Calculated properties

Zn5S2SeTe2 (C2/m) by PET-OMat-S (machine-learned potential) -> min. optical phonon freq. at Γ (imag. as negative) -54.43 1/cm
ZnCd3Se3Te (Pm) by PET-OMat-S (machine-learned potential) -> min. optical phonon freq. at Γ (imag. as negative) 34.62 1/cm